First-principles data

interstitial C near the interface of nitrided SiO2 on the polar faces of 4H-SiC, 0.6 Å into the amorphous SiO2 from interface 2, the C face, (000-1), of 4H-SiC against nitrided SiO2, bonded to 1 C + 3 Si at charge +2, bonded to 1 C + 2 Si at charge -4; HISS (remark: one site in one model; a metastable level in HSE06; includes a wider rearrangement of the stack; its depth differs with its charge; the same calculation in HSE06 missed its lab check); +1/0 trap level above the valence band edge of 4H-SiC: 0.48 eV